Within DFT (r2SCAN), C at the Σ11 (332)[1-10] STGB in bcc Mo (one solute per 0.93 nm² of boundary area) (remark: only its sign was checked against measurements) is found to have an effect of solute on work of separation, per solute atom, Rice-Wang (positive = cohesion-enhancing, negative = embrittling), without solute rearrangement to other surface sites of 0.78 eV and a W_sep(segregated) − W_sep(clean), as-cleaved solute position of 0.13 J m-2.
Ni solute at the Σ3 (112)[1-10] STGB in fcc Cu (one solute per 0.63 nm² of boundary area) was studied in RPBE (remark: only its sign in r2SCAN was checked against measurements), where its ΔW_sep per solute atom (Rice-Wang), solute at the most stable site of either fracture surface, negative for embrittlement equals 0.01 eV.
the Cu-doped (10-13)[1-210] symmetric tilt GB in hcp Ru (one solute per 0.67 nm² of boundary area) was studied in DFT-PBEsol (remark: only its sign in r2SCAN was checked against measurements), where its effect of solute on work of separation, per solute atom, Rice-Wang (positive = cohesion-enhancing, negative = embrittling), without solute rearrangement to other surface sites equals -0.67 eV.